Calculated properties

r²SCAN predicts that Sr3Ge4Si2 in C2/m has an energy of formation of -0.44 eV per atom.
r²SCAN gives ordered Hf0.75Ti0.25As0.5P0.5 in P3m1 an electrons per atom (filled shells, Hf 5d) of 3.1, an electrons per atom (filled shells, Ti 3d) of 3.0, a band centre from the Fermi level (filled shells, Ti 3d) of -2.53 eV, an electrons per atom (filled shells, As 4s) of 1.5, a band centre from the Fermi level (filled shells, As 4s) of -11.55 eV and an electrons per atom (filled shells, As 4p) of 3.8.
r²SCAN shifted to the HSE06 gap predicts that BiOF in Pnma has a refractive index at 589 nm (along a) of 2.14, a refractive index at 589 nm (along b) of 2.27 and a refractive index at 589 nm (along c) of 2.13. When BiOF (zavaritskite, P4/nmm) is measured, the refractive index is 2.213 (at 589 nm, in the basal plane) and the refractive index is 2.213 (at 589 nm).
r²SCAN+U predicts that F5O7V6 in P1 has an energy above hull of 30 meV/atom and a density of 4.41 g/cm³.
r²SCAN+rVV10 gives Hg2I6Tl2Zr in C2/m a volume of 40.0 Å³ per atom.
r²SCAN+rVV10 predicts that Cl6LiPuSn in P-31c has a distance to the next valence band of its spin of 0.00 eV and a distance to the valence top of the other spin of 0.96 eV.
r²SCAN gives BiMg8Sn4 in Pm-3m an electrons per atom (filled shells, Bi 6p) of 3.9 and a band centre from the Fermi level (filled shells, Bi 6p) of -3.67 eV.
r²SCAN gives O4RaU in Pbcm a mean Bader basin volume (Ra) of 27.0 Å³, a mean Bader basin volume (U) of 14.5 Å³ and a mean Bader basin volume (O) of 15.0 Å³.